Task: estimate the BEEF-vdW result for HSbS₂ (C2/m) ((010) plane strained biaxially by +0.8%).
Answer: wavenumber of the lowest-lying optical phonon at the Brillouin zone centre (negative if imaginary) -46.39 cm-1

Task: estimate the PET-OMat-S (machine-learned potential) result for Al₂In₃P₂Sb₃ (R3m) (+1.5% uniaxial deformation along [11̄00]).
Answer: wavenumber of the lowest-lying optical phonon at the Brillouin zone centre (negative if imaginary) 25.47 cm-1

Task: estimate the PBEsol result for CaGeN (P4/nmm) (+3% uniaxial strain along [001], other dimensions held).
Answer: wavenumber of the lowest-lying optical phonon at the Brillouin zone centre (negative if imaginary) 117.0 cm-1

Task: estimate the PET-MAD-S 1.6 (machine-learned potential) result for Cu₂RaCl₆ (Immm).
Answer: wavenumber of the lowest-lying optical phonon at the Brillouin zone centre (negative if imaginary) -28.09 cm-1

Q: What does PBEsol give for GaIrTiZn (F4̄3m)?
A: The wavenumber of the lowest-lying optical phonon at the Brillouin zone centre (negative if imaginary) is 119.5 cm-1 and the birefringence (ne − no) is 0.000.

Q: What does PET-MAD-S 1.6 (machine-learned potential) give for ZrAuZn4 (P6/mmm)?
A: The wavenumber of the lowest-lying optical phonon at the Brillouin zone centre (negative if imaginary) is 66.19 cm-1.

Q: What does r2SCAN give for HfPbGe2O8 (C2/m)?
A: The wavenumber of the lowest-lying optical phonon at the Brillouin zone centre (negative if imaginary) is 71.88 cm-1, the orientation-averaged phonon thermal conductivity at 300 K is 13.37 W/(m·K) and the isotopically pure lattice thermal conductivity κ_pure at 300 K, averaged over x, y and z is 13.46 W/(m·K).

Q: What does PBEsol give for Na2InGaH4 (Amm2)?
A: The wavenumber of the lowest-lying optical phonon at the Brillouin zone centre (negative if imaginary) is -33.68 cm-1.

Q: What does PET-OMat-S (machine-learned potential) give for orthorhombic Cu₃Ge ((001) plane strained biaxially by +0.75%)?
A: The wavenumber of the lowest-lying optical phonon at the Brillouin zone centre (negative if imaginary) is 99.93 cm-1.

Q: What does PBEsol give for Al₆NP₅ (Pmm2)?
A: The wavenumber of the lowest-lying optical phonon at the Brillouin zone centre (negative if imaginary) is 93.05 cm-1, the orientation-averaged phonon thermal conductivity at 300 K is 24.45 W/(m·K) and the isotopically pure lattice thermal conductivity κ_pure at 300 K, averaged over x, y and z is 24.45 W/(m·K).

Task: estimate the HSE12 result for MgPtSn (F-43m).
Answer: wavenumber of the lowest-lying optical phonon at the Brillouin zone centre (negative if imaginary) 143.1 cm-1

Q: What does r2SCAN+D3(BJ) give for H (I4/mmm)?
A: The wavenumber of the lowest-lying optical phonon at the Brillouin zone centre (negative if imaginary) is 189.7 cm-1.

Q: What does r2SCAN give for B2Ga2Al3As7 (R3m)?
A: The wavenumber of the lowest-lying optical phonon at the Brillouin zone centre (negative if imaginary) is 41.68 cm-1.

Task: estimate the r2SCAN result for Cd2Hg2SeTe3 (P3m1).
Answer: wavenumber of the lowest-lying optical phonon at the Brillouin zone centre (negative if imaginary) 18.96 cm-1

Task: estimate the PET-OMat-S (machine-learned potential) result for TbNaO₂ (I4₁/amd) ((001) plane strained biaxially by +1%).
Answer: wavenumber of the lowest-lying optical phonon at the Brillouin zone centre (negative if imaginary) 82.96 cm-1

Task: estimate the r2SCAN result for Co₂SbAsS₂ (P2₁).
Answer: wavenumber of the lowest-lying optical phonon at the Brillouin zone centre (negative if imaginary) 128.8 cm-1

Q: What does SOGGA give for trigonal BaSi₂ (P3̄m1) ((101̄0) plane strained biaxially by +1.5%, remaining dimensions unchanged)?
A: The wavenumber of the lowest-lying optical phonon at the Brillouin zone centre (negative if imaginary) is 139.8 cm-1.

Q: What does HSE06 give for Al₃InP₂Sb₂ (P3m1)?
A: The wavenumber of the lowest-lying optical phonon at the Brillouin zone centre (negative if imaginary) is 45.15 cm-1.

Task: estimate the MACE-MPA-0 (machine-learned potential) result for TiTaNi2Si2 (Amm2) (remark: doubtful: it relaxed to a cell whose proportions differ from the given one's by over 8%).
Answer: wavenumber of the lowest-lying optical phonon at the Brillouin zone centre (negative if imaginary) 97.88 cm-1

Task: estimate the PET-OMAD-S (machine-learned potential) result for Ag₃Cs₃Sb₂ (R3̄m).
Answer: wavenumber of the lowest-lying optical phonon at the Brillouin zone centre (negative if imaginary) 19.37 cm-1

Q: What does HSE06 give for Ga₂Ag₂S₃Te (C2) ((010) plane strained biaxially by -0.75%)?
A: The wavenumber of the lowest-lying optical phonon at the Brillouin zone centre (negative if imaginary) is 33.45 cm-1.

Q: What does PBEsol give for Ca₅SeS₃Te (Cm)?
A: The wavenumber of the lowest-lying optical phonon at the Brillouin zone centre (negative if imaginary) is 77.78 cm-1, the average high-frequency dielectric constant is 5.706 and the n_avg (long-wavelength limit, mean over directions) is 2.389.

Task: estimate the BEEF-vdW result for NiAs-type AlAs (P6₃/mmc).
Answer: wavenumber of the lowest-lying optical phonon at the Brillouin zone centre (negative if imaginary) 151.6 cm-1

Q: What does PBEsol give for Y2VIr3 (R-3m)?
A: The wavenumber of the lowest-lying optical phonon at the Brillouin zone centre (negative if imaginary) is 82.15 cm-1.